Calculated properties

DFT-PBE run on LaY2LuO6 in Cm, +0.75% biaxial strain in the (100) plane finished: cell volume per atom = 14.6 A^3/atom
MACE-MPA-0 (machine-learned potential) run on NbTiN2 in R-3m, #166 finished: relative energy vs. P4/mmm ordering = -38.36 meV per atom
PBEsol+D3 run on Lu3CuS3Te2 in P-62m, +3% biaxial strain in the (10-10) plane (remark: doubtful) finished: reciprocal of the direction-averaged inverse hole effective mass = 0.739 m0
DFT-PBEsol run on CuNiCo3 in R3m, #160, -1.6% uniaxial strain along [0001] finished: unit-cell parameter a = 2.462 Å, c lattice constant = 29.91 Å, crystallographic density D_x = 9.486 g cm⁻³, average nearest-neighbor distance ⟨d_NN⟩ = 2.414 Å, smallest first-neighbour distance of copper = 2.462 Å, longest Cu bond length in the first coordination shell = 2.501 Å
DFT-PBE run on Ga7As2Sb5 in R3m, #160, on the lattice of In7As2Sb5 finished: average nearest-neighbor distance ⟨d_NN⟩ = 2.771 Å, avg. NN distance at the Ga site (4 neighbors) = 2.821 Å
DFT-PBE run on WAg in Pm-3m, #221 finished: cell volume per atom = 16.6 A^3/atom
rev-vdW-DF2 run on SnGeC2 in Cm, #8, +1% biaxial strain in the (001) plane, other dimensions held finished: effective mass of electrons = 0.22 m0
PET-OMat-S (machine-learned potential) run on VNbO4 in Cmmm finished: cell volume per atom = 11.6 A^3/atom